Within mBEEF, As3PTe6 (Cm) (remark: doubtful: it includes the strain energy of another functional's geometry) is found to have an alloy formation enthalpy from the C2/m parent compounds As2Te3 and P2Te3 of -1.352 meV per atom.